Relaxed structures from a DFT study of the reaction Cu(hfac)(cod)* → Cu(cod)* + hfac* on Al-terminated θ-CuAl2(001) precovered with 3.8 C2H5 per nm²

They can include metastable forms and reference structures, such as a clean host or a free molecule. Learned potentials proposed many of the starting structures, and made any amorphous part.

A slab (Al80C14Cu30H35), relaxed in rev-vdW-DF2 with the first 60 atoms held:
159
Lattice="13.5152 0 0 0 13.5152 0 0 0 27.5" pbc="T T F"
Al 2.275 0.068 6
Al 5.474 0.428 6
Al 13.447 2.275 6
Al 3.131 2.635 6
Al 7.681 2.771 6
Al 10.88 3.131 6
Al 5.338 4.978 6
Al 8.537 5.338 6
Al 13.087 5.474 6
Al 2.771 5.834 6
Al 10.744 7.681 6
Al 0.428 8.041 6
Al 4.978 8.177 6
Al 8.177 8.537 6
Al 2.635 10.384 6
Al 5.834 10.744 6
Al 10.384 10.88 6
Al 0.068 11.24 6
Al 8.041 13.087 6
Al 11.24 13.447 6
Cu 0 0 7.218
Cu 9.461 1.352 7.218
Cu 5.406 2.703 7.218
Cu 1.352 4.055 7.218
Cu 10.812 5.406 7.218
Cu 6.758 6.758 7.218
Cu 2.703 8.109 7.218
Cu 12.164 9.461 7.218
Cu 8.109 10.812 7.218
Cu 4.055 12.164 7.218
Al 3.987 0.924 8.435
Al 7.186 1.284 8.435
Al 11.736 1.419 8.435
Al 1.419 1.779 8.435
Al 9.393 3.627 8.435
Al 12.591 3.987 8.435
Al 3.627 4.122 8.435
Al 6.826 4.482 8.435
Al 1.284 6.33 8.435
Al 4.482 6.69 8.435
Al 9.033 6.826 8.435
Al 12.232 7.186 8.435
Al 6.69 9.033 8.435
Al 9.889 9.393 8.435
Al 0.924 9.529 8.435
Al 4.122 9.889 8.435
Al 12.096 11.736 8.435
Al 1.779 12.096 8.435
Al 6.33 12.232 8.435
Al 9.529 12.591 8.435
Cu 0 0 9.653
Cu 9.461 1.352 9.653
Cu 5.406 2.703 9.653
Cu 1.352 4.055 9.653
Cu 10.812 5.406 9.653
Cu 6.758 6.758 9.653
Cu 2.703 8.109 9.653
Cu 12.164 9.461 9.653
Cu 8.109 10.812 9.653
Cu 4.055 12.164 9.653
Al 8.535 5.282 10.714
Al 0.416 7.94 10.705
Al 2.284 0.159 10.769
Al 5.535 0.424 10.779
Al 13.406 2.303 10.777
Al 7.709 2.788 10.779
Al 5.3 4.975 10.786
Al 4.972 8.171 10.812
Al 8.213 8.529 10.824
Al 2.575 10.391 10.762
Al 5.831 10.717 10.782
Al 10.409 10.947 10.843
Al 0.014 11.244 10.832
Al 8.106 13.075 10.843
Al 3.138 2.723 10.911
Al 10.852 3.15 10.879
Al 13.095 5.386 10.876
Al 2.731 5.822 10.868
Al 10.774 7.645 10.868
Al 11.229 13.442 10.911
Cu 9.483 1.376 12.147
Cu 5.388 2.744 12.13
Cu 6.769 6.768 12.114
Cu 2.729 8.055 12.094
Cu 12.145 9.446 12.14
Cu 4.054 12.175 12.091
Cu 13.485 13.475 12.143
Cu 1.378 4.109 12.213
Cu 10.885 5.365 12.19
Cu 8.144 10.816 12.155
Al 12.614 7.108 12.95
Al 3.883 0.938 13.02
Al 7.145 1.315 13.034
Al 11.862 1.664 13.004
Al 7.067 4.428 12.955
Al 4.465 6.421 12.965
Al 9.027 6.659 13.028
Al 6.527 9.079 13.01
Al 9.85 9.242 12.982
Al 0.981 9.446 13.005
Al 1.815 12.017 13.011
Al 6.3 12.294 13.034
Al 1.368 1.788 13.087
Al 4.06 9.899 13.094
Al 9.649 3.55 13.531
Al 12.645 11.498 13.48
Al 9.03 12.793 13.46
Al 3.576 3.872 13.559
Al 12.756 4.244 13.574
Al 1.654 6.307 13.604
C 9.395 8.038 14.751
H 8.713 7.191 15.024
H 8.747 8.882 15.064
H 11.247 7.059 15.389
C 9.485 3.284 15.529
C 3.785 3.49 15.534
H 11.285 8.825 15.544
C 12.495 11.483 15.48
C 9.266 12.852 15.451
H 8.719 2.49 15.619
C 12.827 4.423 15.583
C 2.066 6.677 15.559
H 3.136 6.948 15.616
C 10.638 7.941 15.646
H 1.347 8.749 15.619
H 8.686 0.23 15.743
H 3.791 2.398 15.692
H 5.959 3.704 15.666
H 10.312 13.091 15.7
H 13.052 10.576 15.782
H 11.452 11.309 15.782
H 12.535 0.117 15.897
H 10.411 2.853 15.946
H 11.806 4.671 15.917
H 8.113 4.942 15.935
H 13.451 5.286 15.851
H 0.614 12.872 15.93
H 0.81 2.86 15.957
H 5.073 5.207 15.994
H 9.377 10.738 16.018
H 7.728 11.387 15.987
H 12.653 2.311 16.131
H 2.887 3.869 16.051
C 5.047 4.113 16.136
H 1.96 5.754 16.152
H 0.145 7.559 16.158
C 1.222 7.797 16.172
C 8.774 11.635 16.235
C 13.068 12.712 16.187
C 13.323 3.168 16.305
C 9.047 4.509 16.334
H 9.811 5.302 16.319
H 10.359 7.849 16.709
H 5.132 3.922 17.22
H 1.501 8.007 17.219
H 8.824 11.796 17.325
H 13.005 12.629 17.285
H 13.393 3.312 17.397
H 8.859 4.266 17.395
